We ran HSE06 on an antimony dopant on a gallium site in GaAs (spin-polarized, total moment 1 μB at charge state +1 and 0 μB at charge state 0) (remark: such energies were too low in their lab check) and found that its vertical emission energy if radiative (electron capture at charge +1) is 0.10 eV, its vertical photoionization energy (electron release from charge 0) is 0.42 eV, its vertical emission energy if radiative (hole capture at charge 0) is 0.93 eV and its vertical photoionization energy (hole release from charge +1) is 1.25 eV.
When an interstitial manganese atom in ordered GeSe0.75S0.25 in No. 2 (chemically ordered alloy) is calculated with r2SCAN+rVV10 with HSE06 band edges (remark: a lower state may be missing; less sure for a partly filled d or f shell), the transition level above valence band (+2/+1) is 0.67 eV, the transition level below conduction band (+2/+1) is 0.79 eV, the transition level above valence band (+1/0) is 0.93 eV and the transition level below conduction band (+1/0) is 0.53 eV.
When the reaction Ni(Me-amd)2(g) + 11 AlH(CH3)2(g) → NiAl3(s) + 2 Al(Me-amd)(CH3)2(g) + 6 Al(CH3)3(g) + 11/2 H2(g) (Me-amd: N,N'-dimethylacetamidinate) is calculated with rev-vdW-DF2 (remark: this method missed its lab check, putting depositions too far uphill), the electronic reaction energy is -10.57 eV, the reaction free energy with each gas at 1 bar (200 °C) is -9.92 eV, the reaction free energy with each gas at 1 bar (300 °C) is -9.86 eV and the reaction free energy with each gas at 1 bar (400 °C) is -9.79 eV.
We ran transition-state theory on r2SCAN+rVV10 on a single Ru adatom at a close-packed step on vicinal Ag(100) (remark: this method missed its lab check on barriers; the adatom is metastable, as it's lower once it enters or rearranges the surface) and found that its rate per path of descending the step by a hop (25 °C) is 1.6e-06 s⁻¹, its rate per path of descending the step by a hop (100 °C) is 0.0080 s⁻¹, its rate per path of descending the step by a hop (250 °C) is 130 s⁻¹ and its rate per path of descending the step by a hop (400 °C) is 29000 s⁻¹.
We ran r2SCAN with HSE06 band edges on Ca on Al's site in GaAl3P4 in P-43m (an ordered alloy, with the pure elements as reservoirs) (remark: not converged with the cell's size; not checked against measurements) and found that its formation energy with Fermi level in mid gap is 1.18 eV and its most stable charge with Fermi level in mid gap is -1 e.
When oxygen vacancy (V_O) in the vicinity of the HfO2/Si(001) interface (1.1 Å into the amorphous HfO2 from interface 1, the upper (001) face of Si against HfO2, total charge 0, reaction: the O vacancy + H2 → 2 H on its cations) is calculated with r2SCAN + harmonic transition-state theory (remark: one path at one site in one model; the bonds that change differ from those named; more than one step, with one saddle converged; only H's modes are counted; no tunnelling; not checked against measurements), the kinetic isotope effect on the reverse rate, hydrogen over deuterium (at 125 °C) is 1.9 and the kinetic isotope effect on the reverse rate, hydrogen over deuterium (at 400 °C) is 1.6.
When Mg at the coincidence-site interface joining Cu(001) to TiN(001) (solute coverage 1 atom per 0.83 nm², 13:9 coincidence cell, 33.7° rotation, TiN strained 1.5% and 1.5%) is calculated with PBEsol (remark: not checked against measurements; an idealized interface, with no sites tried inside the TiN), the segregation energy from a substitutional site in bulk Cu (negative if bound) (most stable site) is -0.72 eV.
We ran PBEsol on Rh at the coincidence-site interface joining Mo(001) to TiN(001) (solute coverage 1 atom per 0.79 nm², 8:9 coincidence cell, 45° rotation, TiN strained -0.7% and -0.7%) (remark: the same calculation in r2SCAN missed its lab check; an idealized interface, with no sites tried inside the TiN) and found that its Rice-Wang change in the work of separation per solute atom (negative if embrittling) (solute on the Mo fracture surface) is 0.88 eV.
We ran ωB97M-V/SMD//B3LYP-D4 on the reaction of H3O⁺(aq) with the InAs model cluster In(OH)2(H2O)-AsH2 that hydrolyzes the In–As bond (extra explicit H2O: 6, etchant: 1 mol/L, reaction type: hydrolysis) (remark: this method missed its lab check; the vibrations don't confirm a saddle; includes the metal's uptake of water; the metal may hold too few waters) and found that its electronic energy of the second transition state relative to the separated reactants (In-As breaks) is -65.7 kJ/mol.
We ran LDA on wurtzite AlN with Zn on 8.33% of the cation sites and Zr on 8.33% of the cation sites ((0001) film at -2% biaxial strain, one quasi-random Al40Zn4Zr4N48 cell, uniform polarization reversal through the layered hexagonal structure) (remark: the same calculation in r2SCAN+rVV10 missed its lab check; real films switch at far lower fields) and found that its intrinsic coercive field from the path's steepest slope (forward) is 38.9 MV/cm and its intrinsic coercive field from the path's steepest slope (backward) is 39.1 MV/cm.
We ran r2SCAN on wurtzite ZnO co-doped with Na (8.33% of cation sites) and In (8.33% of cation sites) (zero external stress, single Zn40Na4In4O48 SQS cell, concerted ferroelectric switching via layered hexagonal geometry) (remark: not checked against measurements) and found that its switching barrier is 70.5 meV per formula unit, its energy of the reversed state relative to the start, with the dopants left in place is 7.0 meV per formula unit and its spontaneous polarization (half the charge switched along c) is 77.6 μC/cm².
We ran r2SCAN with semicore states on a Zn atom (bonded to 4 O at 1.96 to 2.08 Å) in amorphous oxide with a metal composition of In:Ga:Zn = 2:3:1 (melt-quench model no. 6, without defects) (remark: such values missed their lab check; a learned potential made the glass) and found that its quadrupole coupling C_Q of ⁶⁷Zn is -19.6 MHz.
When an O atom (bonded to 2 Ga and 1 Zn; 3.60 Å from the defect) at an O vacancy holding one H (charge +1; as H on metal; the missing O was bonded to 2 Ga and 1 Zn; nearest metals Ga at 1.6 Å, Ga at 2.0 Å, Zn at 2.5 Å, Zn at 3.1 Å and Zn at 3.3 Å) in amorphous ternary oxide containing gallium and zinc in a mole ratio of 1 to 1 is calculated with r2SCAN (remark: not checked against measurements; a learned potential made the glass; without the cell's charged background, about 0.2 eV higher per unit of positive charge; with the core hole its sign may differ), the initial-state O 1s binding-energy shift (relative to its element's mean in the defect-free film) is 0.14 eV and the initial-state O 1s binding-energy shift (relative to the same atom without the defect) is -0.14 eV.
When transition state 1 of OH⁻ cleaving the Si-C bond between Si(OH)3 and CH3 in an organosilicate low-k dielectric cluster model, in water (no further explicit waters, etchant at 1 mol/L, associative path; at this point: Si-O forms) is calculated with ωB97M-V/SMD//B3LYP-D4, the Si-C Wiberg bond order (bond to the leaving group) is 0.77, the intrinsic atomic orbital charge on the central Si is 1.81 e, the intrinsic atomic orbital charge on the leaving C is -0.94 e and the Si-O Wiberg bond order (forming bond) is 0.21.
When an iridium dopant on a zirconium site in monoclinic ZrO2 (charge +1, spin 1, about C1 symmetry, nucleus: Ir with 6 O at 1.85 to 2.05 Å, part of the defect and with the most spin) is calculated with DD-PBE0 on HSE06 geometries (remark: transition-metal guests' couplings missed their lab check; the ground state is unsure; the orbital term is left out, and may be large; the isotropic part lacks core polarization), the axial ¹⁹³Ir hyperfine coupling b (A∥ = a + 2b) is 11.7 MHz.
When SiH2I2* → SiH2I* + I* on Cl-precovered, Si-terminated NbSi2(10-12) (9.1 Cl/nm²) (supercell area of 1.53 nm²) is calculated with harmonic transition-state theory on rev-vdW-DF2 (remark: this method missed its lab check on clean surfaces' barriers; the layer has a lower arrangement that the search missed; the surface itself rearranges; counts from the reactant's rearranged layer; the top may be too high, as its layer is in a higher form than the reactant's; the search may have missed a lower arrangement of the layer; may include a further rebuilding of the surface), the log10 of the reaction probability per collision from the gas (300 °C, if the layer doesn't block it) is -25.8.